First-principles data

crystal, symmetry, case, method, remark, result
gas-phase formation of CoCl(CO)3 and SiCl3CH2CHCH2 from Co(CH2CHCH2)(CO)3 and SiCl4 via ligand exchange, -, -, ωB97X-D3(BJ), -, "ΔS_TS (298 K, 1 bar, singlet, step 1 of 2, vs. separated reactants) -168.9 J/(mol K); ΔZPE‡ relative to separated reactants (singlet path, step 1 of 2) 0.2 kJ mol⁻¹"
aqueous complex formation ([Hg(H2O)6]^2+ + C5H7O2^- = [Hg(C5H7O2)(H2O)3]^+ + 3 H2O), -, "ligand, in any protonation state: acetylacetonate", PBE0-D3(BJ)/SMD//B3LYP-D4 with no outer waters, the same calculation in ωB97M-V/SMD missed its lab check; the method's mean absolute error on like measurements is 10.0 log units, log10 of the stability constant at 25 °C 22.3
wurtzite InN, P63mc, "Mo dopant on an In site, defects of charge +3 at 1×10²⁰ cm⁻³, no scattering by free electrons or holes, mean over crystal directions", r2SCAN + T-matrix and Boltzmann transport, this method missed its lab check on dopants that give free carriers; the defect's scattering is probably a little low; the change in the bonds probably reaches beyond the atoms calculated, decrease in the lattice contribution to the thermal conductivity at 300 K 55 %; excess thermal resistivity at 300 K 10 m K/kW
V_As near the interface of coherently strained Al0.25Ga0.75As on GaAs(001), -, "GaAs side of interface 1, depth 0.7 Å, 4 Ga first neighbours", HISS, one site in one model; a metastable level in HSE06; the defect moves or rebonds away from this site; not converged with the cell's size; the same calculation in HSE06 missed its lab check, energy of the -1/-2 transition level relative to the valence-band edge of GaAs 1.28 eV; energy of the -2/-3 transition level relative to the valence-band edge of GaAs 0.82 eV
bilayer of MoSiGeN4 (N-Si-N-Mo-N-Ge-N from the bottom) in AbBcBbA CbBaBbC stacking, -, "stacking listed bottom to top, anions in uppercase", rev-vdW-DF2, not checked against measurements, stacking energy relative to AbBcBbA BaAcAaB 38.93 meV per unit cell; interlayer distance between facing atomic planes 3.062 Å; potential step ΔV (upper minus lower vacuum) -1036.9 mV; interlayer shear phonon frequency with the layers treated as rigid 9.1 cm^-1; interlayer breathing frequency ω_LB in the rigid-layer model 27.2 cm^-1
the reaction C6H6* → cyclo[CCHCHCHCHCH]* + H* on Ru/Si-terminated CsCl-type RuSi(110) precovered with 14.4 Si per nm², -, 0.97 nm² cell, rev-vdW-DF2, this method missed its lab check on clean surfaces' barriers; the surface itself rearranges, activation barrier for the back reaction starting from separately adsorbed products 1.40 eV
cubic PtAl2, Fm-3m, "freestanding 1.08 nm (100) film, thickness 7 atomic layers, two Al-terminated surfaces, T = 300 K, I ∥ [011]", PBEsol + non-self-consistent spin-orbit coupling on rescaled r2SCAN geometries, not checked against measurements, ballistic conductance per width G/W at -0.2 eV relative to the Fermi level 8.36 G₀/nm; ballistic conductance per width G/W at -0.1 eV relative to the Fermi level 9.03 G₀/nm; ballistic conductance per width G/W at +0.1 eV relative to the Fermi level 7.96 G₀/nm; ballistic conductance per width G/W at +0.2 eV relative to the Fermi level 8.53 G₀/nm
luzonite Ga3AlAs4, P-43m, "Cl dopant on an As site, chemically ordered alloy", HSE06, -, highest stable charge q 2 e; minimum stable charge state 0.00 e